DFT results

Formula & Symmetry & Method & Result \\
\hline
Tl2SmTbS4 & P2/m & r2SCAN+rVV10 & electron mass (along a) 0.67 m_e; electron mass (along b) 0.84 m_e; electron mass (normal to the ab plane) 5.1 m_e \\
TlSmP2Se6 & P21 & r2SCAN+rVV10 & electron mass (at 24° from a) 0.97 m_e; electron mass (along b) 1.4 m_e; electron mass (at 9° from [101]) 1.9 m_e \\